rhombohedral LiVCl3 in R3c by r2SCAN => E_form -1.83 eV atom⁻¹
trigonal MgTi2N in P-3m1 by r2SCAN => E_form -1.04 eV atom⁻¹
orthorhombic Ta5W2B12 in Immm by PBE => E_form -0.60 eV atom⁻¹
tetragonal CsCrSbAs in I4/mmm by r²SCAN+rVV10 => E_form -0.41 eV atom⁻¹
AlOF in P21/c, no spin by HSE06+D3 => E_form -3.24 eV atom⁻¹
VO in R3m by r²SCAN+U => E_form -2.05 eV atom⁻¹ [measured: VO (face-centred cubic, Fm-3m): formation enthalpy = -431.8 kJ/mol (298 K)]
Y3Cu3O8 in Cm by r2SCAN => E_form -2.36 eV atom⁻¹
KP2 in R-3m by r2SCAN => E_form -0.41 eV atom⁻¹
cubic EuIr2B in Fd-3m by r2SCAN => E_form 0.12 eV atom⁻¹
PbAl2GeO6 in R-3 by r²SCAN+rVV10 => E_form -2.47 eV atom⁻¹
hexagonal TaRhSi in P-62m by r2SCAN => E_form -0.78 eV atom⁻¹
rhombohedral ordered Rb0.5Na0.5YTe2 in R-3m by r2SCAN => E_form -1.62 eV atom⁻¹
tetragonal LiFeF4 in P-421m by r²SCAN+U => E_form -2.82 eV atom⁻¹
CuCo(SeO3)2 in P21/c by r²SCAN+U => E_form -0.97 eV atom⁻¹
rhombohedral Co(ClO4)2 in R-3 by r²SCAN+rVV10 => E_form -0.20 eV atom⁻¹
orthorhombic W2Ni2BeSi in Cmcm by r2SCAN => E_form -0.40 eV atom⁻¹